{"compound": "V2CoAuNi8", "space_group": "P-4m2, no. 115", "method": "r²SCAN", "remark": "doubtful: it includes the strain energy of another functional's geometry", "ΔE_f [eV/atom]": -0.02}